First-principles data

* CH₃Cl adsorbate on Mo(321): detailed balance with unit sticking on RPBE//rev-vdW-DF2 (remark: the same calculation in rev-vdW-DF2 missed its lab check on binding energies) log10 of the desorption rate constant in s⁻¹ (200 °C) 13.1, log10 of the desorption rate constant in s⁻¹ (300 °C) 13.4, log10 of the desorption rate constant in s⁻¹ (400 °C) 13.5